Calculations on Cu on the Al site at the (112)[1-10] symmetric tilt grain boundary in θ-CuAl2 (Al site at 0.9 Å from the GB plane, 1 antisite/0.83 nm²) with r2SCAN (remark: not checked against measurements) yield an energy change on moving the solute from a substitutional site in bulk CuAl2 to the segregation site of -0.50 eV.